Calculated properties

| Compound | Symmetry | System | Functional | Remark | Substitution energy [eV] |
|---|---|---|---|---|---|
| In11 Ti5 | P4mm, no. 99 | Ge dopant on an In site (site 6 of 7), site fraction 1/22 | DFT-LDA | doubtful: it includes the strain energy of another functional's geometry | -0.03 |
| In1 Pt2 Sc1 Sr1 | I-4m2, no. 119 | Mg dopant on an In site, site fraction 1/5 | BLYP | doubtful: it includes the strain energy of another functional's geometry | -0.56 |
| Cd1 Hg2 S3 | Cc, no. 9 | Se dopant on a S site (site 3 of 3), site fraction 1/18 | WC | doubtful: it includes the strain energy of another functional's geometry | 0.15 |
| La2Pd3CuAl4 | P-4m2 | Li substituting for Cu, 1 in 4 | MACE-MPA-0 (machine-learned potential) | - | 0.30 |